Simulation summary

PdSeO4(11-1) (C2/c), terminated by SeO2 over O / r²SCAN / γ_surf 0.49 J/m2